Calculated properties

| Formula | System | Method | Remark | Most stable defect charge state with the Fermi energy at the amorphous InGaZnO4 valence-band edge [e] | Stable charge q with the Fermi energy at the amorphous InGaZnO4 conduction-band edge [e] |
|---|---|---|---|---|---|
| N_O near the a-Al2O3/a-InGaZnO4 interface | 0.6 angstroms inside the InGaZnO4 (amorphous) from interface 2 | DFT (r2SCAN) | one site in one model; shallow levels aren't counted; includes a wider rearrangement of the stack; a more oxidized form may be more stable; its depth differs with its charge | 5 | 0.00 |